* pyridine iodine monochloride (P-1, triclinic): r²SCAN+rVV10 quadrupole coupling size (I) 116 MHz, highest NQR line (I) 34.6 MHz, field gradient Vzz (Cl) 35.7 ×10²¹ V/m², field gradient's asymmetry (Cl) 0.22, quadrupole coupling size (Cl) 70.6 MHz, highest NQR line (Cl) 35.6 MHz